Computed values

- W6AlGe (space group Pm-3): DFT (r2SCAN) imaginary dielectric function ε_2 (interband only) at 3 eV 23, imaginary dielectric function ε_2 (interband only) at 5 eV 16
- cubic Mo₄TiHf (space group F4̄3m, No. 216): DFT (r2SCAN) imaginary dielectric function ε_2 (interband only) at 3 eV 26, imaginary dielectric function ε_2 (interband only) at 5 eV 12